Q: What does HISS give for interstitial H atom in the vicinity of the a-Al2O3/a-SiO2 interface (4.7 Å from interface 1 in a-SiO2, bonded to 1 O for q = +1 and to 1 Si for q = -1) (remark: one site in one model; shallow levels aren't counted; includes a wider rearrangement of the stack)?
A: The stable charge state at the VBM of amorphous Al2O3 is 1 e and the q(EF = E_CBM), a-Al2O3 is -1 e.